Computed values

We ran r2SCAN+rVV10 on chlorine at the site of an oxygen dangling bond backed by one Al near the a-Al2O3/ML WSe2 interface (z = 1.2 Å into amorphous Al2O3, with z = 0 at interface 2) (remark: one site in one model; the defect moves or rebonds away from this site; includes a wider rearrangement of the stack; not checked against measurements) and found that its passivation reaction energy (negative if exothermic) exchanging atoms with Cl2 molecules and O2 molecules (Fermi level at mid-gap of monolayer WSe2) is 1.26 eV.